First-principles data

Calculations on the reaction MoH2Cp2(g) → Mo(s) + 5 C2H2(g) + H2(g) with optB88-vdW//rev-vdW-DF2 (remark: this method missed its lab check, putting depositions too far uphill) yield a ΔE_rxn (electronic) of 10.37 eV, a reaction free energy at 200 °C with each gas at 1 bar of 5.93 eV, a reaction free energy at 300 °C with each gas at 1 bar of 5.10 eV and a reaction free energy at 400 °C with each gas at 1 bar of 4.27 eV. With rev-vdW-DF2, we obtain for the reaction 1/2 [RhCl(CO)2]2(g) + 1/10 Si2H6(g) → Rh(s) + 1/5 SiCl2(g) + 2 CO(g) + 3/5 HCl(g) (remark: this method missed its lab check, putting depositions too far uphill) a ΔE_rxn (electronic) of 1.54 eV, a reaction free energy at 200 °C with each gas at 1 bar of -0.05 eV, a reaction free energy at 300 °C with each gas at 1 bar of -0.36 eV and a reaction free energy at 400 °C with each gas at 1 bar of -0.66 eV. With r2SCAN+rVV10//rev-vdW-DF2, we obtain for the overall reaction Ru(PF₃)₅ (g) → Ru (s) + 5 PF₃ (g) (remark: this method missed its lab check, putting depositions too far uphill) a ΔE_rxn (electronic) of 3.52 eV, a reaction free energy at 200 °C with each gas at 1 bar of 0.06 eV, a reaction free energy at 300 °C with each gas at 1 bar of -0.59 eV and a reaction free energy at 400 °C with each gas at 1 bar of -1.22 eV.